Simulation summary

1. Zr$_{2}$Ta$_{5}$In in P4/mmm: r2SCAN meta-GGA V/N 19.7 Å3/atom
2. Na$_{2}$TaSbO$_{6}$ in P2$_{1}$/c: r2SCAN meta-GGA (remark: without LO-TO splitting) maximum zone-center phonon frequency (no LO-TO splitting) 939 1/cm
3. La$_{2}$LuTh in P$\bar{3}$m1: DFT (PBEsol) D$_{calc}$ 9.01 g/cm3, total DOS at the Fermi energy 1.46 per eV per atom
4. In$_{4}$Te$_{4}$SeS in P3m1: r²SCAN+rVV10 net magnetic moment μ 0.00 μ_B/atom
5. lithium dihydrogen arsenate in Fdd2: r²SCAN+rVV10, an upper bound ferroelectric double-well depth 5.3 meV atom⁻¹, energy barrier for polarization reversal 5.3 meV atom⁻¹
6. Sn$_{5}$S$_{2}$Br$_{6}$ in C2/m: r²SCAN+rVV10 CBM effective mass 0.51 m0
7. LiAgZnS$_{2}$ in P3m1: r2SCAN meta-GGA net magnetic moment μ 0.00 μ_B/atom
8. Cs3Na3Lu2F12 in Ia-3d: r2SCAN meta-GGA net magnetic moment μ 0.00 μ_B/atom